| Crystal | System | Theory | Remark | Result |
|---|---|---|---|---|
| hydroxylated monoclinic ZrO₂(-111) facet bearing 4.5 bridging OH groups per square nanometer | reaction C5H7O2* + H2O → Hacac + OH* at a full inhibitor layer of acetylacetone (enol) (bound by Hacac + OH* → C5H7O2* + H2O; 3.0 per nm²), 1.33 nm² periodic slab, gas held at 10 Pa | transition-state theory on r2SCAN+rVV10 | this method missed its lab check on layers' densities and losses; an upper limit; the loss may only thin the layer | log10 of the net rate per site in s⁻¹ at 150 °C, for this reaction in the absence of competing ones -8.4; log10 of the net rate per site in s⁻¹ at 250 °C, for this reaction in the absence of competing ones -6.8; log10 of the net rate per site in s⁻¹ at 350 °C, for this reaction in the absence of competing ones -5.7; log10 of the net rate per site in s⁻¹ at 450 °C, for this reaction in the absence of competing ones -4.8 |
| amorphous SiO2 with 4.1 OH per nm² | reaction O-[C3H9Si]* + ZrCl4 → O-ZrCl3* + [C3H9Si]Cl at a full inhibitor layer of (dimethylamino)trimethylsilane (bound by SiMe3(NMe2) + H* → SiC3H9* + C2H7N; 2.8 per nm²), 1.45 nm² cell, gas at 10 Pa | transition-state theory on optB88-vdW//r2SCAN+rVV10 | not checked against measurements; one patch of a glass that a learned potential made; the slab has a lower form; with estimated vibrations | log10 of the net rate per site in s⁻¹ at 150 °C, for this reaction in the absence of competing ones -13.3; log10 of the net rate per site in s⁻¹ at 250 °C, for this reaction in the absence of competing ones -11.0; log10 of the net rate per site in s⁻¹ at 350 °C, for this reaction in the absence of competing ones -9.4 |
| Ru(0001) (clean surface) | reaction [C7H5O]* + Ru(tmm)(CO)3 → [C7H5O]Ru(tmm)(CO)2* + CO (Ru(tmm)(CO)3 = tricarbonyl(trimethylenemethane)ruthenium) at a full inhibitor layer of benzaldehyde (bound by benzaldehyde → C7H5O* + ½ H2; 2.5 per nm²), 1.57 nm² periodic slab, gas held at 10 Pa | transition-state theory on optB88-vdW//r2SCAN+rVV10 | not checked against measurements; an unconfirmed saddle; with estimated vibrations | log10 of the net rate per site in s⁻¹ at 150 °C, for this reaction in the absence of competing ones -11.2; log10 of the net rate per site in s⁻¹ at 250 °C, for this reaction in the absence of competing ones -9.3; log10 of the net rate per site in s⁻¹ at 350 °C, for this reaction in the absence of competing ones -8.0 |
| amorphous Al₂O₃ surface bearing 7.2 OH groups per nm² | reaction O-H* + MoO2Cl2 → O-MoO2Cl* + HCl at a full inhibitor layer of trichloro(propyl)silane (bound by Si(nPr)Cl3 + H* → SiC3H7Cl2* + HCl; 2.7 per nm²), 1.11 nm² periodic slab, gas held at 10 Pa | transition-state theory on rev-vdW-DF2//r2SCAN+rVV10 | not checked against measurements; from a constrained structure, not a true saddle; one patch of a glass that a learned potential made; the separated products may be too high; the slab has a lower form; with estimated vibrations | log10 of the net rate per site in s⁻¹ at 250 °C, for this reaction in the absence of competing ones -6.3; log10 of the net rate per site in s⁻¹ at 400 °C, for this reaction in the absence of competing ones -5.2; log10 of the net rate per site in s⁻¹ at 550 °C, for this reaction in the absence of competing ones -4.4 |
| W(110) (clean surface) | reaction Hf(NMe2)4 → C8H23HfN4* + H* (by C-H scission; Hf(NMe2)4 = tetrakis(dimethylamido)hafnium) at a full inhibitor layer of 1-hexyne (bound by BuCCH → C6H9* + ½ H2; 5.4 per nm²), 1.48 nm² periodic slab, gas held at 10 Pa | transition-state theory on r2SCAN+rVV10 | not checked against measurements; from a constrained structure, not a true saddle; the final products' energy is unknown; with estimated vibrations | log10 of the net rate per site in s⁻¹ at 150 °C, for this reaction in the absence of competing ones -53.3; log10 of the net rate per site in s⁻¹ at 250 °C, for this reaction in the absence of competing ones -44.4; log10 of the net rate per site in s⁻¹ at 350 °C, for this reaction in the absence of competing ones -38.4 |
| amorphous TiO₂ surface bearing 4.1 OH groups per nm² | reaction MoCl5 → MoCl4* + Cl* at a full inhibitor layer of 3-hexyne (bound by hexyne + H* → C6H11*; 2.7 per nm²), less one molecule per cell,, 1.46 nm² periodic slab, gas held at 10 Pa | transition-state theory on optB88-vdW//r2SCAN+rVV10 | not checked against measurements; an unconfirmed saddle; one patch of a glass that a learned potential made; the product can fall back, so it assumes a further step that takes 1 s; with estimated vibrations | log10 of the net rate per site in s⁻¹ at 250 °C, for this reaction in the absence of competing ones -1.2; log10 of the net rate per site in s⁻¹ at 400 °C, for this reaction in the absence of competing ones -3.8; log10 of the net rate per site in s⁻¹ at 550 °C, for this reaction in the absence of competing ones -5.6 |
| amorphous HfO₂ surface bearing 6.7 OH groups per nm² | reaction O-H* + HfCp(NMe2)3 → O-Hf(C5H5)(NMe2)2* + HNMe2 (HfCp(NMe2)3 = (cyclopentadienyl)tris(dimethylamido)hafnium) at a full inhibitor layer of 1,3-dimethylimidazol-2-ylidene (bound by IMe + H* → C5H9N2*; 0.8 per nm²), 1.19 nm² periodic slab, gas held at 10 Pa | transition-state theory on ωB97M-V//r2SCAN+rVV10 | not checked against measurements; from a constrained structure, not a true saddle; one patch of a glass that a learned potential made; the rate leaves out the wait in a deeper state, so may be far too fast; the top may be a constrained point on the way into the layer; with estimated vibrations | log10 of the net rate per site in s⁻¹ at 150 °C, for this reaction in the absence of competing ones 4.0; log10 of the net rate per site in s⁻¹ at 250 °C, for this reaction in the absence of competing ones 2.3; log10 of the net rate per site in s⁻¹ at 350 °C, for this reaction in the absence of competing ones 0.8 |
| Mo(110) (clean surface) | reaction Mo(NtBu)2(NMe2)2 → Mo(NtBu)2(NMe2)* + NMe2* (Mo(NtBu)2(NMe2)2 = bis(tert-butylimido)bis(dimethylamido)molybdenum) at a full inhibitor layer of 3-hexyne (bound by hexyne → C6H9* + ½ H2; 3.3 per nm²), 1.54 nm² periodic slab, gas held at 10 Pa | transition-state theory on r2SCAN+rVV10 | not checked against measurements; from a constrained structure, not a true saddle; the final products' energy is unknown; with estimated vibrations | log10 of the net rate per site in s⁻¹ at 150 °C, for this reaction in the absence of competing ones -43.9; log10 of the net rate per site in s⁻¹ at 250 °C, for this reaction in the absence of competing ones -37.0; log10 of the net rate per site in s⁻¹ at 350 °C, for this reaction in the absence of competing ones -32.2 |
| clean TiN(100) | reaction Ru(PhEt)(Et-chd) → Ru(PhEt)* + Et-chd* (Ru(PhEt)(Et-chd) = (1-ethyl-1,4-cyclohexadiene)(ethylbenzene)ruthenium) at a full inhibitor layer of acetylacetone (enol) (bound by Hacac → C5H7O2* + ½ H2; 3.4 per nm²), 1.78 nm² periodic slab, gas held at 10 Pa | transition-state theory on optB88-vdW//r2SCAN+rVV10 | not checked against measurements; a surface atom is drawn up, over an unknown barrier; from a constrained structure, not a true saddle; its electronic state is in doubt; the final products' energy is unknown; with estimated vibrations | log10 of the net rate per site in s⁻¹ at 150 °C, for this reaction in the absence of competing ones -73.6; log10 of the net rate per site in s⁻¹ at 250 °C, for this reaction in the absence of competing ones -59.8; log10 of the net rate per site in s⁻¹ at 350 °C, for this reaction in the absence of competing ones -50.4 |
| a-Si₃N₄ surface bearing 4.3 NH₂ groups and 4.3 NH groups per nm² | reaction nPrCOOH → C4H7O2* + H* (by O-H scission, opening one of the surface's Si-N bonds; nPrCOOH = butanoic acid), 1.16 nm² periodic slab, gas held at 10 Pa | transition-state theory on r2SCAN+rVV10 | this method missed its lab check on sticking probabilities; its edge-sharing tetrahedra may be unusually reactive; one patch of a glass that a learned potential made; the product can fall back, so it assumes a further step that takes 1 s; the slab has a lower form; with estimated vibrations | log10 of the net rate per site in s⁻¹ at 150 °C, for this reaction in the absence of competing ones -0.6; log10 of the net rate per site in s⁻¹ at 250 °C, for this reaction in the absence of competing ones -3.1; log10 of the net rate per site in s⁻¹ at 350 °C, for this reaction in the absence of competing ones -4.9; log10 of the net rate per site in s⁻¹ at 450 °C, for this reaction in the absence of competing ones -6.1 |
| Si(100)-2×1:H, with a single H on every dimer atom | reaction Si-H* + BCl3 → Si-Cl* + BHCl2, 1.18 nm² periodic slab, gas held at 10 Pa | transition-state theory on rev-vdW-DF2//r2SCAN+rVV10 | this method missed its lab check on sticking probabilities | log10 of the net rate per site in s⁻¹ at 150 °C, for this reaction in the absence of competing ones -4.2; log10 of the net rate per site in s⁻¹ at 250 °C, for this reaction in the absence of competing ones -3.3; log10 of the net rate per site in s⁻¹ at 350 °C, for this reaction in the absence of competing ones -2.7; log10 of the net rate per site in s⁻¹ at 450 °C, for this reaction in the absence of competing ones -2.3 |
| Cu(111) (clean surface) | reaction HfCp(NMe2)3 → C11H22HfN3* + H* (by C-H scission; HfCp(NMe2)3 = (cyclopentadienyl)tris(dimethylamido)hafnium) at a full inhibitor layer of 3-hexyne (bound by hexyne → C6H9* + ½ H2; 2.7 per nm²), 1.48 nm² periodic slab, gas held at 10 Pa | transition-state theory on optB88-vdW//r2SCAN+rVV10 | not checked against measurements; a product has no bond to the surface, and might desorb; an unconfirmed saddle; assumes that the H is carried off; the inhibitors move aside, over an unknown barrier; with estimated vibrations | log10 of the net rate per site in s⁻¹ at 150 °C, for this reaction in the absence of competing ones -10.3; log10 of the net rate per site in s⁻¹ at 250 °C, for this reaction in the absence of competing ones -8.8; log10 of the net rate per site in s⁻¹ at 350 °C, for this reaction in the absence of competing ones -7.8 |
| Mo native oxide, modeled as a-MoO₃ with 4.1 OH/nm² | reaction Hf(NMe2)4 → Hf(NMe2)3* + NMe2* (Hf(NMe2)4 = tetrakis(dimethylamido)hafnium) at a full inhibitor layer of (dimethylamino)trimethylsilane (bound by SiMe3(NMe2) + H* → SiC3H9* + C2H7N; 2.7 per nm²), less one molecule per cell,, 1.46 nm² periodic slab, gas held at 10 Pa | transition-state theory on r2SCAN+rVV10 | not checked against measurements; from a constrained structure, not a true saddle; one patch of a glass that a learned potential made; the product can fall back, so it assumes a further step that takes 1 s; with estimated vibrations | log10 of the net rate per site in s⁻¹ at 150 °C, for this reaction in the absence of competing ones -3.8; log10 of the net rate per site in s⁻¹ at 250 °C, for this reaction in the absence of competing ones -5.1; log10 of the net rate per site in s⁻¹ at 350 °C, for this reaction in the absence of competing ones -6.9 |
| amorphous Ta₂O₅ surface bearing 4.7 OH groups per nm² | reaction Hf(NMe2)4 → HfC8H24N4(H2)* (in which the surface's O-H bond parts, with what it took from the surface in brackets; Hf(NMe2)4 = tetrakis(dimethylamido)hafnium), 1.27 nm² periodic slab, gas held at 10 Pa | transition-state theory on rev-vdW-DF2//r2SCAN+rVV10 | this method missed its lab check on sticking probabilities; no saddle was found; one patch of a glass that a learned potential made; the product can fall back, so it assumes a further step that takes 1 s; the slab has a lower form | log10 of the net rate per site in s⁻¹ at 150 °C, for this reaction in the absence of competing ones 4.1; log10 of the net rate per site in s⁻¹ at 250 °C, for this reaction in the absence of competing ones 3.9; log10 of the net rate per site in s⁻¹ at 350 °C, for this reaction in the absence of competing ones 0.5; log10 of the net rate per site in s⁻¹ at 450 °C, for this reaction in the absence of competing ones -2.3 |